{"formula": "La4S2TeSeH4", "sg": "C2/m", "xc": "r2SCAN", "static permittivity": 15.2}
{"formula": "thallium niobium oxide (Tl3NbO4)", "sg": "Imm2", "case": "4 GPa", "xc": "r2SCAN", "volume [Å³ per atom]": 19.0}
{"formula": "LaRhPdAu", "sg": "Pmmm", "xc": "PET-OMAD-S (machine-learned potential)", "remark": "without LO-TO splitting", "top optical phonon [cm⁻¹]": 145}
{"formula": "AgNa3Cl3Br", "sg": "Pm-3m", "xc": "WC", "remark": "doubtful: it includes the strain energy of another functional's geometry", "energy of mixing from Na4Cl3Br and Ag4Cl3Br in the Pm-3m structure [meV/atom]": 13.77}
{"formula": "TlBr2I", "sg": "C2/m", "xc": "rev-vdW-DF2", "energy of formation [eV per atom]": -0.72}
{"formula": "Sc-Ru-Co compound Sc2RuCo", "sg": "P4/mmm", "xc": "OFR2", "volume [Å³ per atom]": 15.4}
{"formula": "V-W compound VW", "sg": "Fd-3m", "case": "under biaxial strain of +0.75% in the (111) plane", "xc": "optB88-vdW", "computed band gap [eV]": 0.00}
{"formula": "Mg-Y-Pd compound Mg2YPd3", "sg": "P4/mmm", "xc": "r2SCAN", "density of states within about 0.2 eV of the Fermi level [states/eV per atom]": 0.447, "Drude plasma energy (mean over directions) [eV]": 6.193, "Drude plasma energy (in the basal plane) [eV]": 5.990, "Drude plasma energy (along c) [eV]": 6.579, "resistivity times mean free path, ρλ (mean over directions) [10⁻¹⁶ Ω m²]": 10.35, "resistivity times mean free path, ρλ (in the basal plane) [10⁻¹⁶ Ω m²]": 11.28}